First-principles data

- tetragonal BaSr3Ti4O12 (barium strontium titanium oxide) in I4mm: an optimally tuned hybrid (PBE-based) SR exact-exchange weight from optimal tuning 22.6 %, Wannier function spread (tuning orbital) 1.40 Å²
- hexagonal zinc metatitanate: an optimally tuned hybrid (PBE-based) SR exact-exchange weight from optimal tuning 22.1 %, Wannier function spread (tuning orbital) 1.08 Å²
- monoclinic Ca3MoO6 (calcium molybdenum oxide) in P21/c: an optimally tuned hybrid (PBE-based) SR exact-exchange weight from optimal tuning 21.3 %, Wannier function spread (tuning orbital) 1.24 Å²
- orthorhombic AgCd2InS4 (silver cadmium indium sulfide) in Pmn21: an optimally tuned hybrid (PBE-based) SR exact-exchange weight from optimal tuning 27.7 %, Wannier function spread (tuning orbital) 2.68 Å²
- NaLi2Sb in Fm-3m: an optimally tuned hybrid (PBE-based) SR exact-exchange weight from optimal tuning 41.2 %, Wannier function spread (tuning orbital) 3.43 Å²
- Ti9SnO20 in C2/m: an optimally tuned hybrid (PBE-based) SR exact-exchange weight from optimal tuning 22.5 %, Wannier function spread (tuning orbital) 1.05 Å²
- orthorhombic Cs2SnAs2 (cesium tin arsenide) in Ibam: an optimally tuned hybrid (PBE-based) SR exact-exchange weight from optimal tuning 24.9 %, Wannier function spread (tuning orbital) 3.84 Å²
- tetragonal KAg2PS4 in I-42m: an optimally tuned hybrid (PBE-based) SR exact-exchange weight from optimal tuning 30.4 %, Wannier function spread (tuning orbital) 3.04 Å²